DFT results

* polar orthorhombic (Pca21) HfO2 with Nd on 6.25% of the cation sites and compensating vacancies on 1.56% of the O sites, stress-free, one quasi-random Hf30Nd2O63 cell, uniform polarization reversal with the polar and spacer layers swapping roles: LDA (remark: not checked against measurements) end-point energy difference of the switching path (final minus initial) at fixed dopant arrangement 24.6 meV per formula unit, c-axis spontaneous polarization, half the polarization change on switching 50.6 μC/cm²
* polar orthorhombic (Pca21) HfO₂ with Al on 6.25% of the cation sites and compensating vacancies on 1.56% of the O sites, (001) film, +2% biaxial strain, Hf₃₀Al₂O₆₃ SQS cell, homogeneous polarization switching via the tetragonal phase: r2SCAN+rVV10 (remark: not checked against measurements; the tetragonal structure is no minimum here, so the path may pass by others) end-point energy difference of the switching path (final minus initial) at fixed dopant arrangement 32.6 meV per formula unit, c-axis spontaneous polarization, half the polarization change on switching 36.0 μC/cm²